DFT results

## ordered Hf0.25Zr0.25Ti0.5O2 (Pmm2, no. 25), under uniaxial strain of +3.6% in the [001] direction
MACE-MPA-0+D3(BJ) (machine-learned potential) results
volume: 13.2 Å^3/atom

## LiSbMn2O6 (P4mm)
PBE+U results
volume: 11.7 Å^3/atom

## Zn6S5Te (Cm, no. 8), under uniaxial strain of +2% in the [100] direction
Stillinger-Weber (force field) results
volume: 21.6 Å^3/atom

## Ga2Al2N3Sb (Pm)
GGA-PBEsol results
volume: 15.5 Å^3/atom